Simulation summary

rev-vdW-DF2 run on Al(CH3)3 adsorbed on Al-terminated γ-TiAl(110) precovered with 7.3 Br per nm², 1.37 nm² cell (remark: the surface itself rearranges; an adsorbed state may be short-lived; it may split as it lands; the layer has a lower arrangement that the search missed; may include a further rebuilding of the surface) finished: net QTAIM charge on the adsorbate = 0.04 e, adsorption-induced work function change = -0.35 eV, highest unscaled harmonic adsorbate frequency ω_max = 3057 cm^-1
HISS + one-dimensional multiphonon theory with HSE06 coupling run on 4H-SiC [P63mc], As on Si's site next to B on C's site, on the quasi-cubic site of C and the quasi-cubic site of Si, net spin 1 μB at charge +1 and 0 μB at charge 0 (remark: near or past the s-wave limit, so it only shows fast capture; such values missed their lab check badly, and real capture can be far faster) finished: direct nonradiative multiphonon hole capture cross section at T = 300 K, initial charge state 0 = 6.4e-14 cm²
HISS run on P on Si's site near the interface of SiO2 on Si(001) (model 3), d = 1.5 Å from interface 2 into a-SiO₂, local coordination 4 × O (remark: one site in one model; shallow levels aren't counted) finished: stable charge q for EV ≤ EF ≤ EC of Si = 1 e
hybrid DFT (HSE06) run on rutile germania [P4₂/mnm], Sc incorporated on the Ge sublattice, lowest-energy structure taken separately for each charge (remark: the supercell may bias an open shell's anisotropy; not checked against measurements) finished: lowest principal value of the force dipole tensor at defect charge q = 0 (positive when it dilates the crystal) = 13.1 eV, intermediate eigenvalue of the elastic dipole tensor in charge state 0 (positive for lattice expansion) = 14.8 eV, elastic dipole tensor, max. principal value (q = 0, > 0 for expansion) = 19.9 eV
r2SCAN+rVV10 run on β-Si3N4(10-10) with 4.5 NH2 and 4.5 NH per nm², band of the Si-N stretch of NH2 bonded to Si (mixed with the motion of the slab's own bonds; 6 modes per cell) at the reacting site before the step N-H* + HfCl4 → N-HfCl3* + HCl, 1.3 nm² cell (remark: such values missed their lab check in r2SCAN+rVV10) finished: harmonic wavenumber of the lowest mode in the band = 797 cm^-1, harmonic wavenumber of the highest mode in the band = 865 cm^-1, harmonic wavenumber ν̃ probed by a surface-normal electric field = 865 cm^-1, ω_harm (E ∥ surface) = 858 cm^-1
PBEsol on r2SCAN geometries run on cubic indium phosphide (InP) [F4̄3m], primary In recoil, PKA coordinated by 4 P, 144-atom supercell, 0 K, recoil direction [-1 -0.72 0.65], 11° from the direction to a bonded neighbor, impact parameter 0.5 Å with the P atom 2.5 Å ahead, single trajectory, PKA energy 17.2 eV (remark: not checked against measurements) finished: stored energy of the relaxed damage = 5.36 eV
transition-state theory on HSE06-D3(BJ)//r2SCAN+rVV10 run on clean Si(001)-(2×1), reaction NH3(g) → NH2* + H* (dissociative adsorption) at neighbouring atoms of two dimers in one row (bare Si and bare Si), A = 2.36 nm² per surface cell (remark: r2SCAN+rVV10 missed its lab check on barriers; a state with two lone dangling bonds may have a lower, spin-polarized form) finished: base-10 logarithm of the per-site rate (s⁻¹, per free site) of barrier crossing from the gas at 1 Torr and 1000 °C = 4.5, log₁₀ of the first-order rate constant for reaction from the adsorbed state, in s⁻¹, at 400 °C = 5.9, log₁₀ of the first-order rate constant for reaction from the adsorbed state, in s⁻¹, at 600 °C = 7.4, log₁₀ of the first-order rate constant for reaction from the adsorbed state, in s⁻¹, at 800 °C = 8.4, log₁₀ of the first-order rate constant for reaction from the adsorbed state, in s⁻¹, at 1000 °C = 9.0
ωB97M-V/SMD//B3LYP-D4 run on aqueous-phase acidic Si–Br hydrolysis with H₃O⁺ in a Si(SiH₃)₃–Br cluster representing silicon after halogen etching, no added explicit waters, c(etchant) = 1 mol dm⁻³, adduct-free direct pathway (remark: this method missed its lab check; with so few waters the barrier may be far off) finished: ΔE‡_elec(gas) contribution to ΔG‡ (25 °C) = 67.2 kJ/mol, implicit solvation term in ΔG‡ (25 °C) = 97.9 kJ/mol, zero-point correction to the Gibbs free energy barrier at 25 °C = -4.0 kJ/mol, thermal enthalpy term in the activation free energy at 25 °C = -2.6 kJ/mol, entropic barrier −TΔS‡ at 25 °C = 40.2 kJ/mol